* bare Ta(110), surface Ta atom (bonded to 10 Ta, and to Cl and Al of the adsorbate; 0.1 Å above the adsorbate-free surface's top heavy atom; one of 2 alike) beside the adsorbed product of the step AlCl3 → AlCl2* + Cl*, coverage 0.81 per nm²: RPBE ΔSCF on r2SCAN+rVV10 geometries (remark: its lab check passed, but had no case like this; the product may have lower forms) Ta 4f7/2 core-level binding energy relative to EF (calibrated against one experimental peak) 22.06 eV, XPS chemical shift of Ta 4f7/2 from the substrate component 0.49 eV